Calculated properties

rhombohedral Ga<sub>3</sub>AlO<sub>6</sub> (space group R3), -1% (0001) biaxial strain by PBE → lattice parameter a 4.951 Å, c-axis length 13.59 Å, crystal density 5.736 g/cm^3, mean NN distance 1.916 Å, shortest Al nearest-neighbour distance 1.888 Å, longest Al–X distance (X = first-shell neighbor) 1.980 Å
rhombohedral YSc<sub>2</sub>In<sub>2</sub>N<sub>5</sub> (space group R3m) by PBE → lattice parameter a 3.327 Å, c-axis length 39.87 Å, crystal density 6.237 g/cm^3, mean NN distance 2.312 Å
monoclinic Cs<sub>4</sub>V<sub>2</sub>S<sub>5</sub> (space group Cm) by PBEsol → lattice parameter a 11.85 Å, b 7.844 Å, c-axis length 9.441 Å, crystal density 3.013 g/cm^3, mean NN distance 2.626 Å, cell angle beta (conventional cell) 94.19 deg
orthorhombic KBiTi<sub>2</sub>O<sub>6</sub> (space group Pmm2), under an applied pressure of 7.5 GPa by PBEsol → lattice parameter a 3.821 Å, b 7.704 Å, c-axis length 3.938 Å, crystal density 6.299 g/cm^3, mean NN distance 1.994 Å, ⟨d⟩ from the Ti site to its 6 NNs 1.952 Å [lab value: K0.5Bi0.5TiO3 (alloy, tetragonal, P4mm) at ambient pressure: density = 5.77 g/cm³ (ceramic, 298 K, X-ray density, powder XRD Rietveld)]